Formula	Space group	Case	Theory	Remark	q_min (lowest stable charge state) [e]
2H-MoSe2	-	substitutional Sc on the Mo site	HSE06	a charge may not be stable; not checked against measurements	-3
ordered Ga0.75Al0.25P	P-43m, cubic	substitutional Pd on the Ga site, ordered alloy	HSE06	a charge may not be stable	-3
ordered Ga0.5Al0.5Sb	P-4m2, tetragonal	substitutional Pt on the Al site, ordered alloy	DD-RSH-CAM	a charge may not be stable; a further charge may be stable	-2
rhombohedral YOF	-	substitutional Ca on the Y site	DD-RSH-CAM	a further charge may be stable; this method missed its lab check	-1
ordered Mg0.75Cd0.25Te	P-43m, cubic	substitutional Cr on the Mg site, ordered alloy	r2SCAN+rVV10 with HSE06 band edges	this method missed its lab check	-1
ordered GeSe0.75S0.25	P-1, triclinic	substitutional Si on the S site, ordered alloy	r2SCAN+rVV10 with HSE06 band edges	a further charge may be stable	-2
ordered Sc0.125Al0.875N	Cm, monoclinic	substitutional Au on the Sc site, ordered alloy	r2SCAN with HSE06 band edges	-	-2
ZnInGaO4	R3m, rhombohedral	Co in an interstitial position	HSE06	a lower state may be missing; a further charge may be stable; this method missed its lab check	0.00
ordered Hf0.5Zr0.5O2	Cmmm, orthorhombic	substitutional Ce on the Hf site	HSE06	a further charge may be stable; not checked against measurements	-1
ordered Mg0.5Zn0.5Se	P-4m2, tetragonal	substitutional Rh on the Mg site, ordered alloy	r2SCAN+rVV10 with HSE06 band edges	-	-1
wurtzite BeO	-	Cr in an interstitial position	DD-RSH-CAM	a lower state may be missing; a further charge may be stable; this method missed its lab check	-4
beta-Si3N4	-	substitutional P on the Si site	HSE06	a charge may not be stable; the carriers may be the host's own; this method missed its lab check	-5